First-principles data

r²SCAN predicts that a neutral Ga-on-Al antisite (next to 4 As) in Ga5Al2As6Sb [Cm] (42-atom supercell, referenced to the pure elements) has a formation energy of 0.4 eV.
PBEsol predicts that a substitutional Te impurity at the Se site (next to 3 Cu and 1 Ti) in TiCu6GeSe8 [I-4m2] (sublattice concentration 1/16) has a substitution energy of 0.4 eV.
r²SCAN+rVV10 predicts that the (010) surface plane of MgPb3S3Se [Cm] (8.2 Å slab) has a surface energy of 0.5 J/m2.
r²SCAN gives Zr substituting for Hf (9-fold site) in Hf2MoPtSi2 [Pmn21] (1 in 8) a change in volume per atom of 0.386 %.
vdW-DF2 gives InAl3P2Sb2 [R3m] (remark: doubtful: it includes the strain energy of another functional's geometry) a formation energy of -0.4 eV/atom.
r²SCAN predicts that the (100) surface of Ir8Rh [I4/mmm] (12.2 Å film) has a density of states within about 0.2 eV of the Fermi level of 1.208 states/eV per atom.
LDA predicts that the (110) surface of Zr2FeIn [P4/mmm] (11.1 Å film) has a density of states within about 0.2 eV of the Fermi level of 0.806 states/eV per atom and a largest spin moment on one atom of 0.001 μB.
r²SCAN predicts that the (100) surface plane of RuCo4Ni2 [I4mm] (6.3 Å slab) (remark: doubtful: the cells may differ in a second way, such as a distortion that only some of them made, so their differences needn't come from the stated change) has a work function of 4.4 eV.